{"formula": "Ag₂Zn₂AlGaSe₆", "sg": "P1, triclinic", "case": "[010] axis strained uniaxially by -3%", "xc": "MACE-MPA-0 (machine-learned potential)", "energy relative to the unstrained cell [meV/atom]": 3.699, "uniaxial stress, positive in tension [GPa]": -1.534}
{"formula": "Pt6Pd5Si", "sg": "Cmmm", "xc": "EV93", "density of states within about 0.4 eV of the Fermi level [states/eV per atom]": 1.101}